Calculated properties

O_C–H complex near the interface between SiO2 and the polar faces of 4H-SiC, 4.2 Å into the 4H-SiC from interface 1, the Si face, (0001), of 4H-SiC against SiO2; HSE06 hybrid DFT (remark: one site in one model); net spin moment (charge state +1) 0.00 μB